Computed values

CoNiAs (Amm2); r2SCAN meta-GGA (remark: metallic, and in good metals electrons carry most of the heat); ratio of bulk modulus to shear modulus 3.00; compressional wave velocity 5.07 km s⁻¹; transverse wave speed cT 2.44 km s⁻¹; average sound velocity 2.74 km s⁻¹; TD 355 K; κ_min 1.0 W/m·K